Simulation summary

In(IO3)2(OH)·H2O (P-1)
functional: r2SCAN+rVV10
5p-projected electron count per I site in the occupied bands: 2.2
DOS-weighted average of E − E_VBM over occupied I 5p states: -4.87 eV
2p-projected electron count per O site in the occupied bands: 4.9
DOS-weighted average of E − E_VBM over occupied O 2p states: -2.32 eV

Ga2NiMg (Cmcm)
functional: DFT (r2SCAN)
3d-projected electron count per Ni site in the occupied bands: 9.0
DOS-weighted average of E − E_F over occupied Ni 3d states: -2.06 eV
4s-projected electron count per Ga site in the occupied bands: 1.2
DOS-weighted average of E − E_F over occupied Ga 4s states: -6.63 eV
4p-projected electron count per Ga site in the occupied bands: 2.6
DOS-weighted average of E − E_F over occupied Ga 4p states: -3.59 eV